Computed values

| Compound | Symmetry | Case | Functional | Remark | Result |
|---|---|---|---|---|---|
| BaSrCu<sub>3</sub>O<sub>5</sub> | Amm2 | - | LDA | - | volume 13 Å³ per atom |
| Li<sub>2</sub>TiTeO<sub>6</sub> | Fm-3m | - | MACE-MPA-0 (machine-learned potential) | - | lowest zone-center optical phonon frequency (negative if imaginary) -205.6 cm^-1 |
| LaYCu<sub>2</sub>O<sub>4</sub> | P-3m1 | - | LDA+U | - | effective mass of electrons 0.91 m₀ |
| InSb<sub>3</sub>STe<sub>2</sub>Se<sub>3</sub> | Cm | - | rVV10 | - | volume 29 Å³ per atom |
| CePdBi | P63/mmc | on the lattice of CePdSb | HSE06 | - | magnetic moment 0.3 Bohr magnetons per atom |
| AgAlSiTe<sub>4</sub> | I-4 | - | PBEsol | - | static dielectric constant κ 13 |
| Ta<sub>2</sub>MoCB<sub>2</sub> | Pm | - | r²SCAN | - | λ<sub>ep</sub> 0.407; average distance an electron travels between collisions at 300 K 5.336 nm |
| Al<sub>4</sub>P<sub>2</sub>AsSb | R3m | - | r²SCAN | - | volumetric mass density 3.284 g cm⁻³; mean distance to the closest neighbouring atom 2.423 Å; unit-cell parameter a 4.027 Å; lattice parameter c 39.60 Å; average distance from the Al site to its 4 nearest neighbors 2.472 Å |
| SrSc<sub>2</sub>ZrO<sub>6</sub> | P-3m1 | - | r²SCAN | doubtful | harmonic average of the effective mass of holes over crystal directions 1.946 m₀ |
| Zn5STe4 | Imm2 | - | HSE06 | doubtful: it includes the strain energy of another functional's geometry | enthalpy of formation -0.7 eV atom⁻¹ |
| Ca3Se2Te | P-3m1 | - | PET-OMAD-S (machine-learned potential) | - | G<sub>VRH</sub> 29.96 GPa; VRH-averaged elastic modulus E 73.59 GPa; C11 82.48 GPa; C12 22.72 GPa; C13 29.99 GPa; C33 75.82 GPa |
| Pt<sub>3</sub>Pd<sub>3</sub>Ag<sub>3</sub>AlIn<sub>2</sub> | Cmm2 | - | PBEsol | without LO-TO splitting | highest optical phonon frequency at Γ 282 cm^-1 |